First-principles data

RuRh2Pt2 (Immm); r2SCAN; states at Fermi level with spin-orbit coupling 1.22 per eV per atom; cohesive energy with spin-orbit coupling 5.39 eV/atom
LuOF (P21/c); r2SCAN; energy of formation -4.15 eV per atom